With GGA-PBEsol, we obtain for Pd migration by the interstitial mechanism in HfO2 (Pca21) (path: the lowest for long-range travel along one line, charge +2) (remark: a rival form or path lies close; not checked against measurements) a lowest principal value of the saddle's elastic dipole less the ground state's orientation average (positive if it expands the crystal) of -6.8 eV, a middle principal value of the saddle's elastic dipole less the ground state's orientation average (positive if it expands the crystal) of 5.4 eV and a highest principal value of the saddle's elastic dipole less the ground state's orientation average (positive if it expands the crystal) of 24.9 eV.